DFT results

According to HSE06 hybrid DFT, orthorhombic Cd3CaO4 (Cmmm) (+0.5% isotropic strain within the (001) plane) has a volume of 13 Å³ per atom. At the r2SCAN meta-GGA level, ZrPd8 (I4/mmm) (at 2 GPa) shows a volume of 15 Å³ per atom. According to r2SCAN meta-GGA, PbZn3Te4 (I-42m) has a volume of 33 Å³ per atom. At the r2SCAN meta-GGA level, orthorhombic GeSiC3 (Imm2) shows a volume of 10 Å³ per atom.